DFT results

According to DFT-r2SCAN, intermetallic Hf2PdAl3 (space group R-3m, no. 166) has an ab-plane electron-phonon resistivity at 300 K of 32.81 uOhm cm, an e-ph resistivity at 300 K (I ∥ c) of 21.27 uOhm cm, an electron-phonon coupling constant λ of 0.327 and an electronic MFP λe (T = 300 K) of 5.820 nm.